Calculated properties

## Na3CeSb2S6 in C2/m, #12
r2SCAN results
absolute difference between majority- and minority-spin VBM energies: 1.10 eV
energy of the other spin channel's band edge above the conduction band minimum: 0.05 eV

## C9H13N3O4 in P-1, #2
r²SCAN+rVV10 results
calculated minimum direct band gap: 3.37 eV

## Na2BaS2 in P-3m1, #164
r²SCAN+rVV10 shifted to the HSE06 gap results
long-wavelength limit of the optical refractive index n_∞: 1.97
electronic dielectric constant: 3.88
index of refraction at 589 nm: 2.05
birefringence in the long-wavelength limit: 0.011
optical birefringence at 589 nm: 0.016
Abbe number V_d: 17

## CsK2AsS4 in I-42m, #121
r²SCAN+rVV10 results
ΔE(VB1–VB2): 0.00 eV

## Ni4As3Se5 in R3, #146
r2SCAN results
logarithmic volume derivative of the magnetic moment: 5.94
bulk modulus: 90.9 GPa

## Sr2RhPdGa4 in Amm2
r2SCAN results
remark: metallic, and in good metals electrons carry most of the heat
bulk/shear modulus ratio: 2.14
speed of sound (longitudinal): 3.88 km s⁻¹
transverse wave speed c_T: 2.08 km s⁻¹
average acoustic velocity: 2.32 km s⁻¹
Debye temperature (Θ_D): 249 K
minimum lattice thermal conductivity κ_min: 0.58 W/m·K

## Y3Au2Si4 in C2/m, #12
r2SCAN results
Si–Si nearest-neighbor distance: 2.32 Å
d_NN(Au–Si): 2.40 Å
d_NN(Y–Si): 3.07 Å

## Y3Bi2Te in Immm, #71
r²SCAN+rVV10 results
N(E_F): 0.32 per eV per atom

## AgInF5 in Immm
r²SCAN shifted to the HSE06 gap results
long-wavelength limit of the optical refractive index n_∞: 1.62
electronic dielectric constant: 2.61
index of refraction at 589 nm: 1.70
birefringence in the long-wavelength limit: 0.180
optical birefringence at 589 nm: 0.235
direct optical absorption onset E_onset at 1 μm⁻¹: 2.90 eV

## Ca4BiSbI2 in P2/m
r²SCAN shifted to the HSE06 gap+SOC results
refractive index along a* (λ = 589 nm): 2.91
refractive index at 589 nm for light polarized along b: 3.15
refractive index for 589 nm light polarised parallel to the c-axis: 3.17

## Ni9PtGe2 in P4/mmm, #123
r2SCAN results
mean atomic volume: 11 Å³/atom

## PbNp2Br8 in C2/m, #12
r²SCAN+rVV10 results
mean atomic volume: 32 Å³/atom

## Sr4GaON3 in Pbca
r2SCAN results
ΔE(VB1–VB2): 0.00 eV

## CaLaMgTaO6 in Pc, #7
HSE06 results
calculated minimum direct band gap: 5.91 eV
calculated E_gap with SO coupling: 5.84 eV
calculated SOC-corrected minimum direct gap: 5.84 eV

## RuMo2Se4 in P-1, 99Ru Mössbauer spectrum
r2SCAN results
average isomer shift relative to Ru metal: -0.39 mm/s

## C24H24CuN6O14S2 in P-1, #2
r²SCAN+rVV10 shifted to the HSE06 gap results
direct optical absorption onset E_onset at 1 μm⁻¹: 3.58 eV
calculated optical absorption onset relative to E_g: 0.16 eV
direct optical absorption onset E_onset at 10 μm⁻¹: 5.22 eV
direct absorption coefficient at 589 nm: 0.00 per μm
ideal solar conversion efficiency of a 0.5 micron thick PV cell without phonon-assisted absorption: 0.4 %

## SrPt8P2 in C2/m
r2SCAN results
real part of the dielectric function at 633 nm: -4.5
ε″(633 nm): 20

## Mg5Al2 in Ibam, #72
r2SCAN results
K_0: 48 GPa

## mullite-type Bi2Fe2Al2O9
r²SCAN+U results
single-crystal elastic constant C11: 143 GPa
single-crystal elastic constant C12: 85.4 GPa
single-crystal elastic constant C13: 66.4 GPa
single-crystal elastic constant C22: 175 GPa
single-crystal elastic constant C23: 72.0 GPa
single-crystal elastic constant C33: 214 GPa

## CaMgS2 in Cmcm, #63
r2SCAN results
mean Bader atomic volume of calcium: 12.9 Å³
mean Bader atomic volume of magnesium: 6.4 Å³
mean Bader atomic volume of sulfur: 34.9 Å³

## LaAgGa6 in P4/mmm
r2SCAN results
shear modulus μ: 36.6 GPa
tensile modulus: 94.8 GPa
Poisson's ratio (μ): 0.29
theoretical density: 6.99 g/cm3
bulk modulus: 76.7 GPa
Ranganathan–Ostoja-Starzewski anisotropy index: 0.41

## Ag5PTe2S4 in Amm2, #38
r2SCAN results
CIELAB lightness: 63
CIELAB a*: 4
CIELAB yellow-blue coordinate b*: 2
chroma in the CIE L*a*b* colour space: 5

## Mn2SnF6 in P-31m, #162
HSE06 results
calculated band gap E_g: 4.4 eV

## cesium ferrate (Cs2FeO4) in Pnma, #62
r²SCAN+U results
remark: Some of its fitted couplings may be false, so none of these values can be relied on
⟨μ_spin(Fe)⟩ including induced moments: 2 μ_B